Calculated properties

a-SiO2 (4.1 OH/nm²), reaction O-H* + HfI4 → O-HfI3* + HI at a full inhibitor layer of trimethoxy(propyl)silane (bound by Si(nPr)(OMe)3 + H* → SiC5H13O2* + CH4O; 2.8 per nm²), 1.45 nm² slab cell, gas phase at 10 Pa by transition-state theory on ωB97M-V//r2SCAN+rVV10 (remark: not checked against measurements; one patch of a glass that a learned potential made; the slab has a lower form; with estimated vibrations) -> Arrhenius activation energy of the reaction from the adsorbed state (250 °C) 1.24 eV, log10 of the rate constant of the reaction from the adsorbed state in s⁻¹ (250 °C) 1.1, log10 of the reverse rate constant in s⁻¹ (250 °C) 12.9, log10 of the reaction probability per collision (250 °C) -11.9